Q: What does r²SCAN on HSE06 geometries give for the Vac(N)–Si(N) pair in β-Si3N4 (charge -1, spin 1/2, on the N site with 3 Si at a mean 1.74 Å and the N site with 3 Si at a mean 1.74 Å, about C1 symmetry, nucleus: N with 3 Si at 1.72 to 1.77 Å, 1.77 Å from the atom with the most spin) (remark: this charge is never the stable one; in a test radical the isotropic part was over 25% off the all-electron value)?
A: The isotropic ¹⁴N hyperfine coupling a is 20.3 MHz and the axial ¹⁴N hyperfine coupling b (A∥ = a + 2b) is 3.32 MHz.

Task: estimate the r²SCAN-D4/SMD//B3LYP-D4 result for the transformation of H3PO4 + Si(OH)(OSiH3)(NHSiH3)2 into Si(OH)(NHSiH3)2(OP(O)(OH)2) + SiH3(OH) with H2O as the solvent (undissociated species, c = 1 mol/L, pure H2O as implicit solvent only) (remark: checked against only a few measurements).
Answer: Gibbs energy of reaction at 25 °C 5.9 kJ/mol

Task: estimate the r²SCAN+rVV10 result for one Ne atom in a-Si:H with 10 at.% H (H12Si108 model) (one cell's bottleneck, TS, ring atoms: 8 Si, center to nearest atom of undisturbed glass: 1.15 Å, shortest contact: Ne–H 2.02 Å) (remark: a learned potential made the glass; the top is approximate, as no saddle converged).
Answer: harmonic wavenumber of the guest with the glass held still (highest mode) 360 cm-1 and harmonic wavenumber of the guest with the glass held still (2nd highest mode) 250 cm-1

Task: estimate the CCSD(T)//ωB97X-D3(BJ) result for the dissociative attachment process e + NOI → I⁻ + NO in the gas phase (remark: not checked against measurements).
Answer: thermochemical threshold energy at 0 K -2.34 eV

Q: What does ωB97M-V/SMD//B3LYP-D4 give for the aqueous cleavage of the Si-O bond of Si(OSi(OH)3)2(OH)-OSi(OH)3 (a cluster model of SiO2) by HF2⁻ (3 further explicit waters, etchant at 1 mol/L, associative path) (remark: this method missed its lab check)?
A: The Gibbs energy of the reactant complex relative to the separated reactants (25 °C) is -9.0 kJ/mol, the Gibbs energy of the first transition state relative to the separated reactants (Si-F forms and H transfer, 25 °C) is 43.0 kJ/mol, the Gibbs energy of the intermediate relative to the separated reactants (adduct, 25 °C) is 22.5 kJ/mol, the Gibbs energy of the second transition state relative to the separated reactants (Si-O breaks and H transfer, 25 °C) is 35.9 kJ/mol and the Gibbs energy of the product complex relative to the separated reactants (25 °C) is 3.3 kJ/mol.

Task: estimate the ωB97M-V//ωB97X-D3(BJ) result for the gas-phase dissociative electron attachment e⁻ + SnCl3(OtBu) → SnCl3⁻ + OtBu (remark: not checked against measurements).
Answer: thermochemical threshold energy at 0 K -0.90 eV

Q: What does rev-vdW-DF2//r²SCAN+rVV10 give for the reaction CH3Cl(g) → CH3* + Cl* (dissociative adsorption; CH3 goes to the C atom and Cl to the Si atom) at an atom of a step's edge and a top atom bonded to it (bare C and bare Si) on otherwise H-passivated 4H-SiC(0001) surface with bilayer-high steps (2.62 nm² surface cell) (remark: not checked against measurements)?
A: The adsorption energy before reaction (negative if bound) is -0.74 eV and the reaction energy (from the separated reactants to the product) is -3.53 eV.

Q: What does harmonic transition-state theory on optB88-vdW//rev-vdW-DF2 give for *Co(C2H5)Cl + *H → *CoCl + *C2H6 on the mixed Al/Co-terminated CoAl(110) surface (remark: the same calculation in rev-vdW-DF2 missed its lab check on barriers; the program warned about an electronic state; only an estimate, as no saddle converged)?
A: The log10 of the forward rate constant in s⁻¹ (200 °C, per site at unit coverages) is 7.8, the log10 of the forward rate constant in s⁻¹ (300 °C, per site at unit coverages) is 8.8, the log10 of the forward rate constant in s⁻¹ (400 °C, per site at unit coverages) is 9.5 and the log10 of the backward rate constant in s⁻¹ (300 °C, per site at unit coverages) is 7.5.